{"compound": "amorphous indium gallium zinc oxide with an atomic ratio of In:Ga:Zn = 1:3:6", "system": "O atom (bonded to 1 Ga and 3 Zn; 3.23 Å from the defect) at an O vacancy (charge 0; the missing O was bonded to 1 Ga and 3 Zn; nearest metals Ga at 1.6 Å, Zn at 1.6 Å, Zn at 1.9 Å, Zn at 2.5 Å and Zn at 3.3 Å)", "method": "r²SCAN", "remark": "such values missed their lab check; a learned potential made the glass; the sign means little, as η is near 1", "electric quadrupole coupling constant C_Q of the O-17 nucleus [MHz]": 3.35, "quadrupole asymmetry parameter η": 0.93}
{"compound": "amorphous indium gallium zinc oxide with an atomic ratio of In:Ga:Zn = 1:3:2", "system": "O atom (bonded to 1 In, 1 Ga and 1 Zn; 3.87 Å from the defect) at interstitial H (charge -1; as a hydroxyl; nearest metals Ga at 2.3 Å, Zn at 2.6 Å, Ga at 2.7 Å, Zn at 2.9 Å and Zn at 3.3 Å)", "method": "HSE06 on r²SCAN geometries", "remark": "such values missed their lab check; a learned potential made the glass; metals trap two of the electrons, and in HSE06 such forms are almost never as stable as charge +1", "electric quadrupole coupling constant C_Q of the O-17 nucleus [MHz]": 5.62}
{"compound": "amorphous In-Zn oxide (In:Zn = 1:2)", "system": "O atom (bonded to 2 In and 2 Zn; 2.87 Å from the defect) at an O vacancy holding two H (charge 0; as two H on metals; the missing O was bonded to 4 In; nearest metals In at 2.3 Å, In at 2.6 Å, In at 2.6 Å, In at 2.8 Å and Zn at 3.0 Å)", "method": "LAK on r²SCAN geometries", "remark": "such values missed their lab check; a learned potential made the glass; the sign means little, as η is near 1", "electric quadrupole coupling constant C_Q of the O-17 nucleus [MHz]": -2.51}
{"compound": "amorphous InGaZnO4 (cooled at 270 K/ps)", "system": "O atom (bonded to 1 In, 1 Ga and 1 Zn; 2.67 Å from the defect) at interstitial H (charge -1; as H on metal; nearest metals Zn at 1.7 Å, In at 1.9 Å, Ga at 2.9 Å, In at 3.1 Å and Ga at 3.5 Å)", "method": "HSE06 on r²SCAN geometries", "remark": "such values missed their lab check; a learned potential made the glass; usually not the lowest form at this charge; includes a lasting rearrangement of the glass; the sign means little, as η is near 1", "electric quadrupole coupling constant C_Q of the O-17 nucleus [MHz]": 4.93}
{"compound": "amorphous In-Zn mixed oxide with a molar In-to-Zn ratio of 1:3", "system": "O atom (bonded to 1 In and 3 Zn; 2.91 Å from the defect) at an O vacancy holding one H (charge -1; as H on metal; the missing O was bonded to 3 In and 1 Zn; nearest metals In at 1.7 Å, Zn at 2.0 Å, Zn at 2.2 Å, Zn at 2.7 Å and Zn at 3.0 Å)", "method": "r²SCAN", "remark": "such values missed their lab check; a learned potential made the glass; it may ionize in a larger cell; metals trap two of the electrons, and in HSE06 such forms are almost never as stable as charge +1; the sign means little, as η is near 1", "electric quadrupole coupling constant C_Q of the O-17 nucleus [MHz]": -2.39, "quadrupole asymmetry parameter η": 0.99}
{"compound": "amorphous In-Ga-Zn oxide (In:Ga:Zn = 5:1:3)", "system": "O atom (bonded to 3 In and 1 Zn at 2.07 to 2.29 Å), defect-free, quenched sample 2", "method": "LAK on r²SCAN geometries", "remark": "such values missed their lab check; a learned potential made the glass", "electric quadrupole coupling constant C_Q of the O-17 nucleus [MHz]": 2.28}
{"compound": "amorphous In2O3", "system": "O atom (bonded to 3 In; 2.82 Å from the defect) at interstitial H (charge -1; as H on metal; nearest metals In at 1.8 Å, In at 2.0 Å, In at 3.1 Å, In at 3.4 Å and In at 3.4 Å)", "method": "HSE06 on r²SCAN geometries", "remark": "such values missed their lab check; a learned potential made the glass; usually not the lowest form at this charge; includes a lasting rearrangement of the glass", "electric quadrupole coupling constant C_Q of the O-17 nucleus [MHz]": 4.71}
{"compound": "amorphous indium gallium zinc oxide with an atomic ratio of In:Ga:Zn = 4:1:1", "system": "O atom (of a hydroxyl; neighbours In at 2.19 Å (which has 6 O), In at 2.20 Å (6 O); H at 0.983 Å; 0.98 Å from the defect) at interstitial H (charge +1; as a hydroxyl; nearest metals In at 2.4 Å, In at 2.8 Å, In at 2.8 Å, In at 2.9 Å and Ga at 3.0 Å)", "method": "r²SCAN", "remark": "such values missed their lab check; a learned potential made the glass; the sign means little, as η is near 1", "electric quadrupole coupling constant C_Q of the O-17 nucleus [MHz]": 4.76, "quadrupole asymmetry parameter η": 0.93}
{"compound": "amorphous indium gallium zinc oxide with an atomic ratio of In:Ga:Zn = 3:1:1", "system": "O atom (bonded to 3 In; 3.19 Å from the defect) at interstitial H (charge -1; as H on metal; nearest metals In at 1.8 Å, In at 2.2 Å, Ga at 2.9 Å, In at 3.0 Å and Zn at 3.7 Å)", "method": "LAK on r²SCAN geometries", "remark": "such values missed their lab check; a learned potential made the glass; usually not the lowest form at this charge; includes a lasting rearrangement of the glass", "electric quadrupole coupling constant C_Q of the O-17 nucleus [MHz]": 4.63}
{"compound": "amorphous indium gallium zinc oxide with an atomic ratio of In:Ga:Zn = 1:2:1", "system": "O atom (bonded to 1 In and 2 Ga at 1.90 to 2.17 Å), quenched sample no. 1, free of defects", "method": "r²SCAN with semicore states", "remark": "such values missed their lab check; a learned potential made the glass", "electric quadrupole coupling constant C_Q of the O-17 nucleus [MHz]": 5.00}
{"compound": "amorphous Ga2O3", "system": "O atom (bonded to 3 Ga; 3.70 Å from the defect) at interstitial H (charge -1; as a hydroxyl; nearest metals Ga at 2.6 Å, Ga at 2.6 Å, Ga at 2.8 Å, Ga at 2.9 Å and Ga at 3.1 Å)", "method": "r²SCAN", "remark": "such values missed their lab check; a learned potential made the glass; metals trap two of the electrons, and in HSE06 such forms are almost never as stable as charge +1; includes a lasting rearrangement of the glass", "electric quadrupole coupling constant C_Q of the O-17 nucleus [MHz]": 5.63, "quadrupole asymmetry parameter η": 0.07}
{"compound": "amorphous In-Ga-Zn oxide (In:Ga:Zn = 2:1:1)", "system": "O atom (bonded to 2 Ga and 1 Zn; 2.96 Å from the defect) at an O vacancy holding two H (charge +2; as one H on metal and a hydroxyl; the missing O was bonded to 2 Ga and 1 Zn; nearest metals Ga at 1.8 Å, Ga at 1.9 Å, Zn at 2.1 Å, Ga at 2.5 Å and Ga at 3.7 Å)", "method": "HSE06 on r²SCAN geometries", "remark": "such values missed their lab check; a learned potential made the glass", "electric quadrupole coupling constant C_Q of the O-17 nucleus [MHz]": 5.00}